trigonal Na₂PtC₂ in P3̄m1, #164; DFT-PBEsol (remark: doubtful: the gap is so narrow that the bands may be inverted); electron effective mass: 0.14 m_0
monoclinic ordered Ge₀.₅Si₂.₅N₄ in Pm, #6, -2.4% biaxial strain in the (001) plane; GFN1-xTB (tight binding); electron effective mass: 0.80 m_0
HfSi3O8 in P3, at 1.5 GPa; LAK; electron effective mass: 0.60 m_0
tetragonal InGa₂N₃ in I4̄m2, #119, -2% uniaxial strain along [001]; DFT-PBEsol; electron effective mass: 0.09 m_0
CdZn3O4 in Cm; DFT-PBEsol (remark: doubtful: the gap is so narrow that the bands may be inverted); electron effective mass: 0.07 m_0
YScInN3 in P3m1, -3% uniaxial strain along [0001], other dimensions held; DFT-PBEsol; electron effective mass: 0.47 m_0
tetragonal YNbO₄ in P4̄m2, #115; DFT-PBEsol (remark: doubtful); electron effective mass: 0.61 m_0
monoclinic YSc₂Al₃N₆ in C2/m, #12, +2% biaxial strain in the (001) plane, other dimensions held; DFT (LDA); electron effective mass: 0.36 m_0
A-type Y₂O₃ in P3̄m1, #164; DFT-PBEsol; electron effective mass: 0.78 m_0
WMoS2Te2 in Cm, +1.5% biaxial strain in the (100) plane, other dimensions held; DFT (LDA); electron effective mass: 0.54 m_0
monoclinic Nb₂O₅ in P2₁/m, #11, +1.2% uniaxial strain along [100]; PBE+D3(BJ) (remark: doubtful); electron effective mass: 1.00 m_0; vs expt.: Nb2O5 (α): electron mass = 4 m_e (oxygen-deficient, n-type, Seebeck effect)
Ga5AlN6 in P3m1, -1.5% biaxial strain in the (0001) plane; DFT-PBEsol; electron effective mass: 0.20 m_0
Pb2ZrHfO6 in P4/mmm; DFT (LDA) (remark: doubtful); electron effective mass: 0.26 m_0
tetragonal ordered Zr₀.₂₅Ti₀.₇₅O₂ in P4̄m2, #115; DFT-PBE; electron effective mass: 0.69 m_0
tetragonal Li₆O₂ClBr in P4/mmm, #123, +2% biaxial strain in the (001) plane; TPSS (remark: doubtful); electron effective mass: 0.44 m_0
tetragonal Ba₂TiSnO₆ in P4/mmm, #123, +1.5% uniaxial strain along [100], other dimensions held; DFT-PBEsol (remark: doubtful); electron effective mass: 0.67 m_0